Simulation summary

According to r2SCAN with semicore states, an In atom (bonded to 5 O at 2.11 to 2.26 Å) in glassy InGaZnO4 (defect-free, melt-quenched sample 7) (remark: such values missed their lab check, which had only other elements; a learned potential made the glass) has a C_Q(¹¹⁵In) of -99 MHz.
At the HSE06 on r2SCAN geometries level, an In atom (bonded to 5 O and 1 H; to 6 O without the defect; 2.18 Å from the defect) at an O vacancy holding one H (charge +1; as H on metal; the missing O was bonded to 3 In and 1 Zn; nearest metals In at 1.9 Å, In at 2.2 Å, In at 2.3 Å, Ga at 3.5 Å and Zn at 3.5 Å) in amorphous In-Ga-Zn-O (In:Ga:Zn = 2:1:1) (remark: such values missed their lab check, which had only other elements; a learned potential made the glass; includes a lasting rearrangement of the glass) shows a C_Q(¹¹⁵In) of 123 MHz.
According to r²SCAN, an In atom (bonded to 5 O at 2.01 to 2.32 Å) in amorphous In-Ga-Zn-O (In:Ga:Zn = 2:2:1) (defect-free, melt-quenched sample 7) (remark: such values missed their lab check, which had only other elements; a learned potential made the glass; the sign means little, as η is near 1) has a C_Q(¹¹⁵In) of -247 MHz and a quadrupole asymmetry parameter η of 0.92.
At the HSE06 on r2SCAN geometries level, an In atom (with a share of the trapped electrons; neighbours O at 2.08, 2.11, 2.21 and 2.42 Å; nearest metal In at 2.91 Å; 3.49 Å from the defect) at interstitial H (charge -1; as a hydroxyl; nearest metals Ga at 2.4 Å, In at 2.4 Å, Zn at 2.6 Å, In at 2.8 Å and In at 3.1 Å) in amorphous In-Ga-Zn-O (In:Ga:Zn = 10:1:1) (remark: such values missed their lab check, which had only other elements; a learned potential made the glass; metals trap two of the electrons, and in HSE06 such forms are almost never as stable as charge +1; includes a lasting rearrangement of the glass; the sign means little, as η is near 1) shows a C_Q(¹¹⁵In) of -124 MHz and a quadrupole asymmetry parameter η of 0.96.
According to LAK on r2SCAN geometries, an In atom (bonded to 6 O; 3.69 Å from the defect) at an O vacancy holding two H (charge 0; as two H on metals; the missing O was bonded to 2 In, 1 Ga and 1 Zn; nearest metals In at 2.1 Å, In at 2.1 Å, Ga at 2.3 Å, Zn at 2.8 Å and Ga at 3.3 Å) in amorphous In-Ga-Zn-O (In:Ga:Zn = 3:1:2) (remark: such values missed their lab check, which had only other elements; a learned potential made the glass; includes a lasting rearrangement of the glass; the sign means little, as η is near 1) has a C_Q(¹¹⁵In) of 370 MHz.
According to r²SCAN, an In atom (with a share of the trapped electrons; neighbours O at 2.17, 2.18, 2.19, 2.49 and 2.53 Å; nearest metal Zn at 2.98 Å; 1.95 Å from the defect) at an O vacancy (charge 0; the missing O was bonded to 2 In and 2 Zn; nearest metals Zn at 1.6 Å, In at 2.0 Å, Zn at 2.1 Å, In at 2.3 Å and Zn at 3.4 Å) in amorphous In-Zn oxide (In:Zn = 1:1) (remark: such values missed their lab check, which had only other elements; a learned potential made the glass; it may ionize in a larger cell) has a C_Q(¹¹⁵In) of 197 MHz and a quadrupole asymmetry parameter η of 0.18.
At the r²SCAN level, an In atom (bonded to 6 O; 3.98 Å from the defect) at an O vacancy holding two H (charge 0; as two H on metals; the missing O was bonded to 1 In and 2 Ga; nearest metals Ga at 1.9 Å, Ga at 2.0 Å, In at 2.2 Å, In at 3.5 Å and Ga at 3.7 Å) in amorphous In-Ga mixed oxide with a molar In-to-Ga ratio of 1:1 (remark: such values missed their lab check, which had only other elements; a learned potential made the glass) shows a C_Q(¹¹⁵In) of -220 MHz and a quadrupole asymmetry parameter η of 0.46.
According to HSE06 on r2SCAN geometries, an In atom (with a share of the trapped electrons; neighbours O at 2.12, 2.16, 2.24, 2.46 and 2.51 Å; nearest metal In at 2.81 Å; 3.75 Å from the defect) at interstitial H (charge -1; as a hydroxyl; nearest metals Ga at 2.3 Å, In at 2.4 Å, In at 2.6 Å, Zn at 2.7 Å and In at 2.7 Å) in amorphous In-Ga-Zn-O (In:Ga:Zn = 4:1:1) (remark: such values missed their lab check, which had only other elements; a learned potential made the glass; metals trap two of the electrons, and in HSE06 such forms are almost never as stable as charge +1) has a C_Q(¹¹⁵In) of -306 MHz and a quadrupole asymmetry parameter η of 0.18.